Calculated properties

crystal  symmetry  case  theory  result  measured
TlBa2BiO6  Fm-3m  wavelength: 633, thickness: 200  DFT (PBEsol)  chroma 0.00; flat-surface absorptance averaged over the solar spectrum 82 %; luminous transmittance in daylight (200 nm film) 7 %; spectral width of the hyperbolic region 0.00 eV; polarised reflectance contrast ΔR at 633 nm 0 points  -
NaBiTe₂ (sodium bismuth telluride)  R3̄m, No. 166  -  r2SCAN, of the electrons alone, at long wavelengths  birefringence Δn 1.039; refractive index 3.458  -
InGaS₂ (indium gallium sulfide)  R3m, No. 160  -  r2SCAN+rVV10 with independent particles and r2SCAN+rVV10's gap  independent-particle electronic dielectric constant 6.97; polarization anisotropy of the absorption onset 1.12 eV  -
Ti₂ON  R3̄m, No. 166  -  DFT (r2SCAN)  theoretical density 5.39 g/cm^3; E_compound − E_competing phases 39 meV atom⁻¹; cohesive energy E_c 6.58 eV/atom; Fermi-level density of states 0.41 per eV per atom  -
alpha-NbPd₃  -  -  DFT (r2SCAN)  smallest principal value of the plasma frequency tensor 3.61 eV; highest Drude plasma frequency along any direction 4.93 eV; root mean square Fermi velocity 5.12 10⁵ m/s; resistivity–MFP product 13.4 10⁻¹⁶ Ω m²; product of bulk resistivity and mean free path along the most favourable axis 11.5 10⁻¹⁶ Ω m²; product of bulk resistivity and mean free path along the least favourable axis 19.6 10⁻¹⁶ Ω m²  -
HfSe₂ (hafnium selenide)  R3̄m, No. 166  -  r2SCAN+D4  theoretical density 7.06 g/cm^3; E_compound − E_competing phases 6 meV atom⁻¹  HfSe2 (P-3m1): density 7.46 g/cm³
BeSnF₄ (beryllium tin fluoride)  Pbcn, No. 60  -  hybrid DFT (HSE06)  calculated E_g 4.9 eV  -
Na₂BaAg₂Se₃ (sodium barium silver selenide)  P4̄m2, No. 115  -  r2SCAN+rVV10  net magnetization 0.0 μ_B/atom  -
Y-Mg-Zn compound Y₂MgZn₂  I4/mmm, No. 139  -  DFT (r2SCAN)  formation energy -0.2 eV/atom  -
Rb₃Zn₂As₃ (rubidium zinc arsenide)  Amm2, No. 38  -  DFT (r2SCAN)  net magnetization 0.0 μ_B/atom  -
BaAg2CuTe3  Pm  -  DFT (r2SCAN)  V/N 28 Å3/atom  -
Ca₂N (calcium nitride)  R3̄m, No. 166  -  phonons alone in r2SCAN, at 300 K  electron MFP at 300 K from r²SCAN 34.1 nm  -